{"formula": "HfZr2S6", "sg": "P-31m, no. 162", "case": "constrained to the HfTi2S6 lattice", "xc": "MACE-MPA-0+D3(BJ) (machine-learned potential)", "C44 [GPa]": 1.36, "Poisson's ratio from the Hill-averaged bulk and shear moduli": 0.365}
{"formula": "Rh4Ni", "sg": "R-3m", "xc": "PET-OMat-S (machine-learned potential)", "C44 [GPa]": 116.3, "Poisson's ratio from the Hill-averaged bulk and shear moduli": 0.265, "longitudinal acoustic velocity (polycrystalline average) [km s⁻¹]": 5.912, "transverse elastic wave velocity in the polycrystal [km s⁻¹]": 3.341, "θD from elastic constants [K]": 464.6}
{"formula": "MnCrAl6", "sg": "P4/mmm", "xc": "MACE-MPA-0 (machine-learned potential)", "C44 [GPa]": 83.16, "Poisson's ratio from the Hill-averaged bulk and shear moduli": 0.222, "longitudinal acoustic velocity (polycrystalline average) [km s⁻¹]": 6.987, "transverse elastic wave velocity in the polycrystal [km s⁻¹]": 4.178, "θD from elastic constants [K]": 571.6}
{"formula": "SrCoS2", "sg": "P4/nmm, no. 129", "xc": "PET-OMat-S (machine-learned potential)", "C44 [GPa]": 16.82, "Poisson's ratio from the Hill-averaged bulk and shear moduli": 0.316, "longitudinal acoustic velocity (polycrystalline average) [km s⁻¹]": 4.739, "transverse elastic wave velocity in the polycrystal [km s⁻¹]": 2.460, "θD from elastic constants [K]": 302.5}
{"formula": "GaCu2Ag", "sg": "P4/mmm, no. 123", "case": "constrained to the AuCu2Ag lattice", "xc": "PET-OMat-S (machine-learned potential)", "C44 [GPa]": 51.39, "Poisson's ratio from the Hill-averaged bulk and shear moduli": 0.375, "longitudinal acoustic velocity (polycrystalline average) [km s⁻¹]": 3.712, "transverse elastic wave velocity in the polycrystal [km s⁻¹]": 1.662, "θD from elastic constants [K]": 227.2}
{"formula": "Hf3Sn", "sg": "Pm-3m, no. 221", "xc": "PBEsol", "C44 [GPa]": 86.13, "Poisson's ratio from the Hill-averaged bulk and shear moduli": 0.310, "longitudinal acoustic velocity (polycrystalline average) [km s⁻¹]": 3.828, "transverse elastic wave velocity in the polycrystal [km s⁻¹]": 2.009, "θD from elastic constants [K]": 242.5}
{"formula": "TiVSi", "sg": "P4/nmm", "xc": "MACE-MPA-0 (machine-learned potential)", "remark": "doubtful: the cell is unstable against strain in DFT", "C44 [GPa]": 96.23, "Poisson's ratio from the Hill-averaged bulk and shear moduli": 0.330}
{"formula": "ordered LiMg0.5Cd0.5N", "sg": "R3m, no. 160", "xc": "PET-OMat-S (machine-learned potential)", "C44 [GPa]": 76.62, "Poisson's ratio from the Hill-averaged bulk and shear moduli": 0.262, "longitudinal acoustic velocity (polycrystalline average) [km s⁻¹]": 6.220, "transverse elastic wave velocity in the polycrystal [km s⁻¹]": 3.530, "θD from elastic constants [K]": 514.6}
{"formula": "2H-InAgO2", "xc": "PET-MAD-S 1.6 (machine-learned potential)", "C44 [GPa]": 6.83, "Poisson's ratio from the Hill-averaged bulk and shear moduli": 0.393}
{"formula": "Hf2Nb2CN", "sg": "P3m1, no. 156", "xc": "MACE-MPA-0 (machine-learned potential)", "C44 [GPa]": 68.46, "Poisson's ratio from the Hill-averaged bulk and shear moduli": 0.305, "longitudinal acoustic velocity (polycrystalline average) [km s⁻¹]": 5.491, "transverse elastic wave velocity in the polycrystal [km s⁻¹]": 2.907, "θD from elastic constants [K]": 392.4}
{"formula": "PdNi3Ge2", "sg": "P3m1, no. 156", "xc": "PET-OMat-S (machine-learned potential)", "C44 [GPa]": 32.56, "Poisson's ratio from the Hill-averaged bulk and shear moduli": 0.408, "longitudinal acoustic velocity (polycrystalline average) [km s⁻¹]": 4.551, "transverse elastic wave velocity in the polycrystal [km s⁻¹]": 1.796, "θD from elastic constants [K]": 258.0}
{"formula": "La2S2HF", "sg": "P-6m2, no. 187", "case": "constrained to the La2Se2HF lattice", "xc": "PET-MAD-S 1.6+D3(BJ) (machine-learned potential)", "C44 [GPa]": 28.48, "Poisson's ratio from the Hill-averaged bulk and shear moduli": 0.271, "longitudinal acoustic velocity (polycrystalline average) [km s⁻¹]": 4.660, "transverse elastic wave velocity in the polycrystal [km s⁻¹]": 2.612, "θD from elastic constants [K]": 317.5}
{"formula": "BaFeO2H", "sg": "P4/mmm, no. 123", "xc": "MACE-MPA-0 (machine-learned potential)", "C44 [GPa]": 71.98, "Poisson's ratio from the Hill-averaged bulk and shear moduli": 0.268, "longitudinal acoustic velocity (polycrystalline average) [km s⁻¹]": 5.907, "transverse elastic wave velocity in the polycrystal [km s⁻¹]": 3.324, "θD from elastic constants [K]": 469.6}
{"formula": "MnFe5Pt2", "sg": "I4/mmm, no. 139", "xc": "PET-OMat-S (machine-learned potential)", "C44 [GPa]": 83.26, "Poisson's ratio from the Hill-averaged bulk and shear moduli": 0.310, "longitudinal acoustic velocity (polycrystalline average) [km s⁻¹]": 4.008, "transverse elastic wave velocity in the polycrystal [km s⁻¹]": 2.104, "θD from elastic constants [K]": 297.8}
{"formula": "Sr3ZnSb2O9", "sg": "P-3m1, no. 164", "xc": "PET-OMat-S (machine-learned potential)", "C44 [GPa]": 40.77, "Poisson's ratio from the Hill-averaged bulk and shear moduli": 0.319, "longitudinal acoustic velocity (polycrystalline average) [km s⁻¹]": 5.837, "transverse elastic wave velocity in the polycrystal [km s⁻¹]": 3.011, "θD from elastic constants [K]": 423.2}
{"formula": "Nb2MoAu2", "sg": "I4/mmm, no. 139", "xc": "PET-MAD-S 1.6 (machine-learned potential)", "C44 [GPa]": 40.33, "Poisson's ratio from the Hill-averaged bulk and shear moduli": 0.373, "longitudinal acoustic velocity (polycrystalline average) [km s⁻¹]": 4.176, "transverse elastic wave velocity in the polycrystal [km s⁻¹]": 1.877, "θD from elastic constants [K]": 244.3}